{"formula": "monoclinic GeCO4", "sg": "P2, #3", "xc": "DFT (PBEsol)", "average of the 4 shortest interatomic distances from the Ge site [Å]": 1.753}
{"formula": "Ge2CdZnO4", "sg": "Cm", "xc": "DFT (PBE)", "average of the 4 shortest interatomic distances from the Ge site [Å]": 2.298}
{"formula": "monoclinic GeSi4C5", "sg": "Cm, #8", "xc": "DFT (PBE)", "average of the 4 shortest interatomic distances from the Ge site [Å]": 1.978}
{"formula": "GeO2", "sg": "C2/c", "xc": "DFT (PBEsol)", "average of the 4 shortest interatomic distances from the Ge site [Å]": 1.746}
{"formula": "monoclinic GeMgO2", "sg": "P21/m, #11", "xc": "DFT (PBEsol)", "average of the 4 shortest interatomic distances from the Ge site [Å]": 2.030}
{"formula": "Hf2GeSiO8", "sg": "I-4m2", "xc": "DFT (PBEsol)", "remark": "doubtful", "average of the 4 shortest interatomic distances from the Ge site [Å]": 1.740}
{"formula": "GeSiO4", "sg": "C2", "xc": "DFT (PBE)", "average of the 4 shortest interatomic distances from the Ge site [Å]": 1.751}
{"formula": "monoclinic yttrium pyrogermanate", "sg": "C2/m, #12", "xc": "DFT (PBEsol)", "average of the 4 shortest interatomic distances from the Ge site [Å]": 1.757}